Simulation summary

Formula	Space group	Theory	Remark	E<sub>mix</sub> (ref. RbI and LiI, both Fm-3m) [meV atom⁻¹]
ordered Rb<sub>0.75</sub>Li<sub>0.25</sub>I	Pm-3m	r²SCAN	doubtful: it includes the strain energy of another functional's geometry	90.32